trigonal NbSi7C8 (space group No. 156)
functional: DFT-HSE06
calculated band gap Eg: 0.00 eV

PtO2 (space group Pa-3), -1.2% biaxial strain in the (111) plane
functional: mBEEF
energy difference ΔE with respect to the unstrained lattice: 5.879 meV per atom
mean in-plane normal stress in the tension-positive convention: -7.569 GPa

triclinic C12H4F4Cl2O2 (space group No. 2)
functional: HSE06+D3(BJ)
remark: doubtful: it includes the strain energy of another functional's geometry
E_f: -0.40 eV/atom

tetragonal IrPd2 (space group No. 139), under 8 GPa pressure
functional: PET-MAD-S 1.6 (machine-learned potential)
V/N: 14.1 Å³/atom